Computed values

Formula  Space group  Method  K_0 [GPa]
Ti2Ni2Be15  R-3m, No. 166  r2SCAN  141
Mg4SiS6  Cc, No. 9  r2SCAN  41